Q: What does r2SCAN molecular dynamics give for one impact of a neutral 6.8 eV Xe atom on bare Pt(111) surface (incidence angle 30° from the surface normal, impact parameters 1.91 and 0.58 Å to two top-layer Pt atoms, slab at 0 K) (remark: one trajectory, not a mean)?
A: The E_kin of the remaining atoms at the final time step (372 fs) is 2.41 eV, the final ΔE_pot (t = 372 fs) is 1.28 eV and the dissipated energy E_diss from damping that mimics the surrounding solid (end of run, 372 fs) is 0.88 eV.

Q: What does r2SCAN give for Nb on the Ga site (NbGa) in ZnInGaO4 (IGZO) (No. 160)?
A: The Bader charge on Nb for defect charge state q = +2 is 2.81 e.

Task: estimate the PBE0-D3(BJ)/SMD//B3LYP-D4 result for the aqueous cleavage of the Si-C bond of SiF-CH2 at a corner of the cage Si4(CH2)6, whose other corners bear H (a cluster model of SiC) by OH⁻ (3 further explicit waters, etchant at 1 mol/L, associative path) (remark: this method missed its lab check).
Answer: activation free energy at 25 °C (largest rise from the reactants or any earlier minimum) 124.5 kJ mol⁻¹ and log₁₀(k_TST/s⁻¹) per bond (25 °C, [etchant] = 1 M) -9.0

Q: What does optB88-vdW//r2SCAN+rVV10 give for the reaction [C4H7O]* + Ru(chd)(CO)3 → [C4H7O]Ru(chd)(CO)2* + CO (Ru(chd)(CO)3 = tricarbonyl(1,3-cyclohexadiene)ruthenium) at a full inhibitor layer of butanal (bound by butanal → C4H7O* + ½ H2; 5.6 per nm²) on TiN(100) (clean surface) (slab cell with a surface area of 1.78 nm²) (remark: not checked against measurements; from a constrained structure, not a true saddle; its electronic state is in doubt)?
A: The reaction barrier from the adsorbed state is 4.90 eV.

Q: What does r2SCAN give for wurtzite Al0.67Sc0.33N with Y on 8.33% of the cation sites ((0001) film at -3% biaxial strain, one quasi-random Al28Sc16Y4N48 cell, uniform polarization reversal through the layered hexagonal structure)?
A: The P_s = ΔP/2 along the c axis is 121.1 μC cm⁻².

Task: estimate the r2SCAN result for an In atom (bonded to 5 O and 1 H; to 5 O without the defect; 1.87 Å from the defect) at interstitial H (charge -1; as H on metal; nearest metals In at 1.8 Å, In at 1.9 Å, Zn at 2.2 Å, Zn at 2.9 Å and Zn at 3.2 Å) in amorphous In-Ga-Zn oxide (In:Ga:Zn = 1:1:2) (remark: such values missed their lab check, which had only other elements; a learned potential made the glass; usually not the lowest form at this charge; includes a lasting rearrangement of the glass).
Answer: QCC C_Q for In-115 -123 MHz and electric-field-gradient (EFG) asymmetry η 0.86

Q: What does B2GP-PLYP-D3(BJ)//ωB97X-D3(BJ) give for the gas-phase dissociative electron attachment e⁻ + CuH(hfac) → CuH + hfac⁻ (hfac: hexafluoroacetylacetonato) (remark: not checked against measurements)?
A: The thermochemical threshold at 0 K is -1.78 eV.

Q: What does r2SCAN+rVV10//rev-vdW-DF2 give for the elementary step cyclo[C(CHCH2)CHCHCHCH]* → cyclo[C(CHCH)CHCHCHCH]* + H* on the Mo(110) surface (remark: the same calculation in rev-vdW-DF2 missed its lab check)?
A: The energy barrier for the surface reaction from the adsorbed initial state is 0.72 eV.